DFT results

## amorphous mixed oxide of indium, gallium and zinc in the atomic proportions 1:4:1, Ga atom (bonded to 4 O; 3.92 Å from the defect) at interstitial H (charge -1; as a hydroxyl; nearest metals Zn at 2.7 Å, In at 2.7 Å, In at 3.1 Å, Zn at 3.2 Å and Ga at 3.3 Å)
r2SCAN results
remark: such values missed their lab check; a learned potential made the glass; metals trap two of the electrons, and in HSE06 such forms are almost never as stable as charge +1
quadrupole coupling C_Q of ⁷¹Ga: 12.9 MHz
field-gradient asymmetry η: 0.65

## amorphous In-Ga-Zn oxide (In:Ga:Zn = 3:1:2), O atom (bonded to 1 In, 1 Ga and 1 Zn; 2.86 Å from the defect) at an O vacancy (charge +2; the missing O was bonded to 1 In, 2 Ga and 1 Zn; nearest metals Zn at 2.2 Å, Ga at 2.3 Å, Ga at 2.4 Å, In at 2.5 Å and Zn at 3.4 Å)
r2SCAN results
remark: not checked against measurements; a learned potential made the glass; without the cell's charged background, about 0.2 eV higher per unit of positive charge; with the core hole its sign may differ
initial-state O 1s binding-energy shift (relative to its element's mean in the defect-free film): 0.14 eV
initial-state O 1s binding-energy shift (relative to the same atom without the defect): 0.42 eV

## Ga-Zn-O in the amorphous phase (Ga:Zn at. ratio 2:1), Ga atom (bonded to 4 O; 3.55 Å from the defect) at an O vacancy holding one H (charge +1; as H on metal; the missing O was bonded to 2 Ga and 1 Zn; nearest metals Ga at 1.7 Å, Zn at 2.0 Å, Ga at 2.5 Å, Zn at 2.9 Å and Ga at 3.1 Å)
r2SCAN results
remark: not checked against measurements; a learned potential made the glass; includes a lasting rearrangement of the glass; without the cell's charged background, about 0.2 eV higher per unit of positive charge; with the core hole its sign may differ
initial-state Ga 1s binding-energy shift (relative to its element's mean in the defect-free film): 0.24 eV
initial-state Ga 1s binding-energy shift (relative to the same atom without the defect): 0.03 eV

## yttrium-doped HfO2, monoclinic P21/c polymorph, 6.25% cation-site substitution, 1.56% of O sites vacant as compensation, lattice-matched to the polar phase's (001) plane under +2% biaxial strain, own minimum-energy orientation, cation disorder from a single Hf30Y2O63 SQS
r2SCAN results
remark: not checked against measurements
energy relative to the polar Pca21 film: -80.9 meV per formula unit

## bare monoclinic HfO2(-111), surface O atom (bonded to 3 Hf, and to S of the adsorbate; 0.2 Å below the adsorbate-free surface's top heavy atom) beside reacted SF4 (split into F3S (on Hf and O) and F (on Hf)), coverage 0.76 per nm²
r2SCAN ΔSCF on r2SCAN+rVV10 geometries results
remark: its lab check passed, but had no case like this; other products may be lower
core-level O 1s binding energy (from the vacuum level of the adsorbate-free surface, calibrated to one measured line): 538.65 eV
core-level O 1s binding-energy shift (relative to the substrate's own line): 3.17 eV
initial-state part of the O 1s shift (relative to the substrate's own line): 2.27 eV
final-state (screening) part of the O 1s shift (relative to the substrate's own line): 0.90 eV

## gas-phase silylation Hf(N(CH3)2)3Cp + SiH4 → Hf(N(CH3)2)3(SiH3) + CpH
r2SCAN-D4//ωB97X-D3(BJ) results
remark: not checked against measurements
activation enthalpy at 298 K (from separated reactants, singlet path): 212.3 kJ/mol

## amorphous mixed oxide of indium, gallium and zinc in the atomic proportions 5:1:6, Zn atom (bonded to 4 O at 1.94 to 2.05 Å) (the higher in coupling of 2 such), sample 6, generated by quenching, no defect introduced
r2SCAN with semicore states results
remark: such values missed their lab check; a learned potential made the glass
quadrupole coupling C_Q of ⁶⁷Zn: 22.4 MHz

## clean Co(0001), recoil ejection of Co from the surface, kick 50° from the outward normal at a random open azimuth to the outermost Co atom with 9 Co-Co bonds to the surface, 0.63 nm² cell at 0 K, single trajectory after a 8.514 eV recoil
r2SCAN molecular dynamics results
gain in potential energy (at 117.78 fs): 5.60 eV
gain in potential energy (at 148.63 fs): 6.01 eV
gain in potential energy (at 194.07 fs): 6.34 eV